First-principles data

With r2SCAN on r2SCAN+rVV10 geometries, we obtain for a surface Ir atom (bonded to 9 Ir, and to Si of the adsorbate; 0.1 Å above the adsorbate-free surface's top heavy atom) beside reacted SiMeCl3 (split into CH3Cl2Si (on Ir) and Cl (on Ir)) on pristine iridium (111) substrate (areal coverage of 0.98 per square nanometer) (remark: other products may be lower) a net Bader charge of the iridium atom in the ground state of -0.63 e and an atoms-in-molecules (AIM) charge on Ir with the core vacancy present and its charge counted of -0.74 e.